First-principles data

HSE06 predicts that a C vacancy near the interface of SiO2 on 4H-SiC(11-20) (3.8 Å into the 4H-SiC from interface 2, at a site bonded to 4 Si) (remark: one site in one model; this method missed its lab check) has an isotropic Si-29 hyperfine coupling of the atom with the most spin (charge state -1) of -368.7 MHz.
HSE06 predicts that H at an interstitial site near the interface between HfO2/SiO2 and strained Si0.75Ge0.25(001) (in-plane lattice parameter of Si) (6.6 Å into the Si0.75Ge0.25 from interface 4, the lower (001) face of Si0.75Ge0.25 against SiO2, bonded to 2 Si at charge +1, bonded to 1 Si at charge -1) (remark: one site in one model; this method missed its lab check) has an isotropic Si-29 hyperfine coupling of the atom with the most spin (charge state 0) of -151.4 MHz.